First-principles data

transition-state theory on r²SCAN+rVV10 gives the reaction [C4H3S]* + HfCp(NMe2)3 → NMe2* + [C4H3S]Hf(C5H5)(NMe2)2* (HfCp(NMe2)3 = (cyclopentadienyl)tris(dimethylamido)hafnium) at a full inhibitor layer of thiophene (bound by thiophene → C4H3S* + ½ H2; 4.7 per nm²), less one molecule per cell, on clean Cu(111) (1.48 nm² cell, gas at 10 Pa) (remark: not checked against measurements; from a constrained structure, not a true saddle; the final products' energy is unknown; with estimated vibrations) a log10(net TOF / s⁻¹) at 150 °C, without competing reactions of -22.9, a log10(net TOF / s⁻¹) at 250 °C, without competing reactions of -19.0 and a log10(net TOF / s⁻¹) at 350 °C, without competing reactions of -16.3.

transition-state theory on rev-vdW-DF2//r²SCAN+rVV10 gives the reaction [C4H9O3P]H* + Hf(MeCp)2Me(OMe) → [C4H9O3P]Hf(MeCp)2(OMe)* + CH4 (Hf(MeCp)2Me(OMe) = methoxo(methyl)bis(methylcyclopentadienyl)hafnium) at a full inhibitor layer of butylphosphonic acid (bound by BuPO3H2 + OH* → PC4H10O3* + H2O; 3.4 per nm²) on amorphous SiO2 with 4.1 OH per 100 Å² of surface (1.45 nm² cell, gas at 10 Pa) (remark: not checked against measurements; a spectator ligand has slipped on or left its metal; from a constrained structure, not a true saddle; one patch of a glass that a learned potential made; the separated products may be too high; the slab has a lower form; the top may be a constrained point on the way into the layer; with estimated vibrations) a log10(net TOF / s⁻¹) at 150 °C, without competing reactions of -12.3, a log10(net TOF / s⁻¹) at 250 °C, without competing reactions of -10.5 and a log10(net TOF / s⁻¹) at 350 °C, without competing reactions of -9.3.

transition-state theory on rev-vdW-DF2//r²SCAN+rVV10 gives the reaction HfCl4 → HfCl3* + Cl* at a full inhibitor layer of pinacolborane (bound by HBpin + H* → BC6H12O2* + H2; 3.3 per nm²), less one molecule per cell, on amorphous HfO2 with 6.7 OH per 100 Å² of surface (1.19 nm² cell, gas at 10 Pa) (remark: not checked against measurements; from a constrained structure, not a true saddle; one patch of a glass that a learned potential made; the product can fall back, so it assumes a further step that takes 1 s; the top may be a constrained point on the way into the layer; with estimated vibrations) a log10(net TOF / s⁻¹) at 150 °C, without competing reactions of -4.8, a log10(net TOF / s⁻¹) at 250 °C, without competing reactions of -6.5 and a log10(net TOF / s⁻¹) at 350 °C, without competing reactions of -7.6.

transition-state theory on rev-vdW-DF2//r²SCAN+rVV10 gives the reaction [C2H5S]* + MoCl5 → Cl* + [C2H5S]MoCl4* at a full inhibitor layer of diethyl disulfide (bound by Et2S2 → 2 C2H5S*; 2.8 per nm²), less one molecule per cell, on clean TiN(100) (1.78 nm² cell, gas at 10 Pa) (remark: not checked against measurements; from a constrained structure, not a true saddle; in the adsorbed product the ligand only bridges to the surface; the adsorbed precursor is ionized, so this holds only at about one per cell; with estimated vibrations) a log10(net TOF / s⁻¹) at 250 °C, without competing reactions of 4.1, a log10(net TOF / s⁻¹) at 400 °C, without competing reactions of 4.1 and a log10(net TOF / s⁻¹) at 550 °C, without competing reactions of 3.4.

transition-state theory on r²SCAN+rVV10 gives the reaction MoO2Cl2 → MoOCl2* + O* at a full inhibitor layer of butanethiol (bound by BuSH → C4H9S* + ½ H2; 6.1 per nm²), less one molecule per cell, on clean W(110) (1.48 nm² cell, gas at 10 Pa) (remark: not checked against measurements; from a constrained structure, not a true saddle; the adsorbed precursor is ionized, so this holds only at about one per cell; the rate leaves out the wait in a deeper state, so may be far too fast; the reference layer relaxed to a lower form; the top may be a constrained point on the way into the layer; with estimated vibrations) a log10(net TOF / s⁻¹) at 250 °C, without competing reactions of 4.2, a log10(net TOF / s⁻¹) at 400 °C, without competing reactions of 4.1 and a log10(net TOF / s⁻¹) at 550 °C, without competing reactions of 4.0.

transition-state theory on rev-vdW-DF2//r²SCAN+rVV10 predicts that the reaction Si(OH)(OtBu)3 → Si(OH)(OtBu)2* + OtBu* (Si(OH)(OtBu)3 = tris(tert-butoxy)(hydroxy)silane) at a full inhibitor layer of (dimethylamino)trimethylsilane (bound by SiMe3(NMe2) → SiC5H14N* + ½ H2; 2.0 per nm²) on clean Mo(110) (1.54 nm² cell, gas at 10 Pa) (remark: not checked against measurements; a higher saddle may lie on the way; a product has no bond to the surface, and might desorb; from a constrained structure, not a true saddle; other bonds change too; the inhibitors move aside, over an unknown barrier; the product can fall back, so it assumes a further step that takes 1 s; with estimated vibrations) has a log10(net TOF / s⁻¹) at 150 °C, without competing reactions of -41.0, a log10(net TOF / s⁻¹) at 250 °C, without competing reactions of -36.3 and a log10(net TOF / s⁻¹) at 350 °C, without competing reactions of -33.1.

transition-state theory on optB88-vdW//r²SCAN+rVV10 predicts that the reaction Ge-H* + MoF6 → Ge-MoF5* + HF on Ge(100)-(2×1), with one H on each dimer atom (1.28 nm² cell, gas at 10 Pa) (remark: r2SCAN+rVV10 missed its lab check on sticking probabilities; an electron probably moves on adsorption; the path was followed in a higher electronic state; with estimated vibrations) has a log10(net TOF / s⁻¹) at 150 °C, without competing reactions of -9.1, a log10(net TOF / s⁻¹) at 250 °C, without competing reactions of -7.3, a log10(net TOF / s⁻¹) at 350 °C, without competing reactions of -6.1 and a log10(net TOF / s⁻¹) at 450 °C, without competing reactions of -5.2.

transition-state theory on rev-vdW-DF2//r²SCAN+rVV10 gives the reaction Hf(NMe2)4 → C8H23HfN4* + H* (by C-H scission; Hf(NMe2)4 = tetrakis(dimethylamido)hafnium) at a full inhibitor layer of 1-octanethiol (bound by OctSH → C8H17S* + ½ H2; 5.7 per nm²) on clean Ru(0001) (1.57 nm² cell, gas at 10 Pa) (remark: not checked against measurements; a structure isn't fully relaxed; from a constrained structure, not a true saddle; the final products' energy is unknown; the inhibitors move aside, over an unknown barrier; with estimated vibrations) a log10(net TOF / s⁻¹) at 150 °C, without competing reactions of -76.0, a log10(net TOF / s⁻¹) at 250 °C, without competing reactions of -62.8 and a log10(net TOF / s⁻¹) at 350 °C, without competing reactions of -53.7.

transition-state theory on optB88-vdW//r²SCAN+rVV10 gives the reaction MoCl5 → MoCl4* + Cl* on bare CoSi2(111), ending in a Si-Co-Si trilayer (1.10 nm² cell, gas at 10 Pa) (remark: r2SCAN+rVV10 missed its lab check on sticking probabilities; a lower, reacted state exists; the product can fall back, so it assumes a further step that takes 1 s) a log10(net TOF / s⁻¹) at 150 °C, without competing reactions of 2.6, a log10(net TOF / s⁻¹) at 250 °C, without competing reactions of 2.1, a log10(net TOF / s⁻¹) at 350 °C, without competing reactions of 1.8 and a log10(net TOF / s⁻¹) at 450 °C, without competing reactions of 1.5.

transition-state theory on r²SCAN+rVV10 gives the reaction HfCp(NMe2)3 → C11H22HfN3* + H* (by C-H scission; HfCp(NMe2)3 = (cyclopentadienyl)tris(dimethylamido)hafnium) on clean Pt(111) (1.07 nm² cell, gas at 10 Pa) (remark: this method missed its lab check on sticking probabilities; its electronic state is in doubt; with estimated vibrations) a log10(net TOF / s⁻¹) at 150 °C, without competing reactions of 4.1, a log10(net TOF / s⁻¹) at 250 °C, without competing reactions of 4.1, a log10(net TOF / s⁻¹) at 350 °C, without competing reactions of 4.0 and a log10(net TOF / s⁻¹) at 450 °C, without competing reactions of 4.0.

transition-state theory on ωB97M-V//r²SCAN+rVV10 predicts that the reaction SiH3Cl → SiH3* + Cl* (with one of the surface's OH pulled off it and onto the Si in the product's settled form, so that the unit has no bond to the surface) on amorphous Al2O3 with 7.2 OH per 100 Å² of surface (1.11 nm² cell, gas at 10 Pa) (remark: r2SCAN+rVV10 missed its lab check on sticking probabilities; a lower path may exist; a product has no bond to the surface, and might desorb; includes a surface proton's move; one patch of a glass that a learned potential made; the product can fall back, so it assumes a further step that takes 1 s; the slab has a lower form; with estimated vibrations) has a log10(net TOF / s⁻¹) at 150 °C, without competing reactions of -4.2, a log10(net TOF / s⁻¹) at 250 °C, without competing reactions of -4.1, a log10(net TOF / s⁻¹) at 350 °C, without competing reactions of -5.6 and a log10(net TOF / s⁻¹) at 450 °C, without competing reactions of -6.7.

transition-state theory on r²SCAN+rVV10 predicts that the reaction O-H* + MoO2Cl2 → O-MoO2Cl* + HCl at a full inhibitor layer of pyridine (bound by pyridine → C5H4N* + H*; 2.0 per nm²) on amorphous MoO3 with 4.1 × 10¹⁴ OH/cm² (model of Mo native oxide) (1.46 nm² cell, gas at 10 Pa) (remark: not checked against measurements; a structure isn't fully relaxed; from a constrained structure, not a true saddle; its electronic state is in doubt; one patch of a glass that a learned potential made; with estimated vibrations) has a log10(net TOF / s⁻¹) at 250 °C, without competing reactions of 3.4, a log10(net TOF / s⁻¹) at 400 °C, without competing reactions of 4.1 and a log10(net TOF / s⁻¹) at 550 °C, without competing reactions of 3.7.